Compound	Symmetry	Method	ΔHf [eV per atom]
orthorhombic AsP	Pnnm	r2SCAN+rVV10	0.05
rhombohedral CaGe2As2	R-3m	r2SCAN+rVV10	-0.49
ThSiTe	I4/mmm	r2SCAN+rVV10	-1.02
trigonal nickel copper tin antimonide Ni2Cu5Sn6Sb2	P-3m1	DFT-r2SCAN	-0.03
hexagonal intermetallic La2RuAl3	P63/mmc	DFT-r2SCAN	-0.57
Cd2Ta2O7	Fd-3m	DFT-r2SCAN	-2.51
orthorhombic europium iron oxide Eu3FeO6	Cmc21	r2SCAN+U	-2.87
AuHf18Sn5O48	P2	DFT-r2SCAN	-3.19